Calculated properties

Calculations on Al2 Ir4 Si2 Sr1 [P4/mmm] with r2SCAN yield a net magnetization of 0.00 μB/atom.
With r2SCAN, we obtain for N2 Sb1 Zr2 [P$\bar{3}$m1] a net magnetization of 0.00 μB/atom.
Calculations on Be2 In1 Li1 Te4 [I$\bar{4}$2m] with r²SCAN+rVV10 yield a net magnetization of 0.00 μB/atom.
Calculations on Sb3 Sn4 [R$\bar{3}$m] with r²SCAN+rVV10 yield a net magnetization of 0.00 μB/atom.
With HSE06, we obtain for Hf1 O4 Sr2 [Pbam] a net magnetization of 0.00 μB/atom.
With r²SCAN+rVV10, we obtain for Ir2 S1 Te3 [P6$_{3}$mc] a net magnetization of 0.00 μB/atom.
With HSEsol, we obtain for Mo8 O48 Rb8 Sb6 Te1 W1 [P1] a net magnetization of 0.00 μB/atom.
Calculations on Ta2SnC [P63/mmc] with r2SCAN yield a net magnetization of 0.00 μB/atom.
Calculations on Al35 Mn1 N35 O1 [P3m1] with r2SCAN (remark: the magnetic order is undecided) yield a net magnetization of 0.07 μB/atom.
Calculations on Al5 Mg1 Nb2 Zr2 [R$\bar{3}$m] with r2SCAN yield a net magnetization of 0.00 μB/atom.
Calculations on F8 Tl2 Zn3 [C2/m] with r2SCAN yield a net magnetization of 0.00 μB/atom.
With r2SCAN, we obtain for Ti2AgC [P-3m1] a net magnetization of 0.00 μB/atom.
With r2SCAN, we obtain for B1 Mg1 O3 Rb1 [C2/m] a net magnetization of 0.00 μB/atom.
Calculations on wolframite NiWO$_{4}$ with HSE06 yield a net magnetization of 0.00 μB/atom.
Calculations on B18 N16 O7 Ti2 [P$\bar{3}$] with r2SCAN yield a net magnetization of 0.00 μB/atom.
With r²SCAN+U, we obtain for Ba3 Ni2 O9 Pt1 [P6$_{3}$/mmc] a net magnetization of 0.00 μB/atom.